We ran r2SCAN+rVV10 on the (10-10) surface of RbMgBr3 in P63/mmc and found that its surface energy σ is 0.17 J/m^2. When the (10-11) face of pentafluorophosphorane in P63/mmc is calculated with r2SCAN+rVV10, the surface energy σ is 0.11 J/m^2. When the (401) face of Fe2Co5 in C2/m is calculated with r2SCAN, the surface energy σ is 2.55 J/m^2. When the (105) face of TbPtGe2 in Immm is calculated with r2SCAN, the surface energy σ is 1.02 J/m^2. We ran r2SCAN on the (110) face of Ti2NbZn in P4/mmm and found that its surface energy σ is 1.94 J/m^2. We ran r2SCAN on the (11-23) surface of TmPt2B in P6222 and found that its surface energy σ is 2.01 J/m^2. When the (010) face of CsLiSO3·2H2O in Cm is calculated with r2SCAN, the surface energy σ is 0.43 J/m^2. We ran r2SCAN on the (001) face of Y5Au2 in C2/c and found that its surface energy σ is 1.15 J/m^2. We ran r2SCAN on the (101) face of Co3Ga2Ge2 in Immm and found that its surface energy σ is 1.22 J/m^2. We ran r2SCAN on the (0001) surface of BaAl2Sb2O7 in R32 and found that its surface energy σ is 0.65 J/m^2. When the (11-1) face of ScNb2O6 in P21/c is calculated with r2SCAN, the surface energy σ is 0.73 J/m^2. When the (210) face of B1 lead monosulfide is calculated with r2SCAN+rVV10, the surface energy σ is 0.44 J/m^2. We ran r2SCAN on the (11-21) face of NdPtIn in P-62m and found that its surface energy σ is 1.08 J/m^2. We ran r2SCAN on the (111) surface of MnGa2 in P4/mmm and found that its surface energy σ is 1.31 J/m^2. We ran r2SCAN on the (100) face of BaPd3P2 in C2/m and found that its surface energy σ is 0.68 J/m^2. We ran r2SCAN on the (10-11) face of MgAl10O16 in R3m (remark: may be polar) and found that its surface energy σ is 1.75 J/m^2. We ran r2SCAN on the (211) face of FeCo8 in I4/mmm and found that its surface energy σ is 2.70 J/m^2. We ran r2SCAN on the (210) surface of Mg3Ru2 in P4132 and found that its surface energy σ is 1.43 J/m^2. We ran r2SCAN on the (0001) face of NaCaBr3 in R-3 and found that its surface energy σ is 0.10 J/m^2. When the (001) surface of Sr2PdO3 in Immm is calculated with r2SCAN+rVV10, the surface energy σ is 0.89 J/m^2. When the (140) face of perovskite TlCrO3 is calculated with r2SCAN, the surface energy σ is 0.83 J/m^2. We ran r2SCAN on the (10-1) face of Zr2NiAs in P21/m (no spin) and found that its surface energy σ is 1.61 J/m^2. When the (131) face of Ti3NiO in Cmcm (no spin) is calculated with PBEsol, the surface energy σ is 2.17 J/m^2. When the (100) face of Rb2Th(AsO4)2 in P21/c is calculated with r2SCAN+rVV10, the surface energy σ is 0.62 J/m^2. We ran r2SCAN+rVV10 on the (20-21) face of BaMg2P2 in P-3m1 and found that its surface energy σ is 0.80 J/m^2. When the (100) face of Hf2NbIn in Fm-3m is calculated with r2SCAN, the surface energy σ is 1.98 J/m^2. When the (01-12) surface of EuGe2-type CaSi2 in P-3m1 is calculated with r2SCAN, the surface energy σ is 0.88 J/m^2. We ran r2SCAN on the (112) face of CaPtSi3 in I4mm and found that its surface energy σ is 1.08 J/m^2. When the (10-11) face of Sr4Ni3O9 in P321 is calculated with r2SCAN (remark: may be polar), the surface energy σ is 1.14 J/m^2. When the (211) face of Ti4Ni4Si7 in I4/mmm (no spin) is calculated with r2SCAN, the surface energy σ is 2.02 J/m^2. We ran r2SCAN on the (021) face of Ca7Ge3N2 in Cmmm and found that its surface energy σ is 0.90 J/m^2. When the (100) face of cubic Laves phase HfCo2 is calculated with r2SCAN, the surface energy σ is 2.59 J/m^2.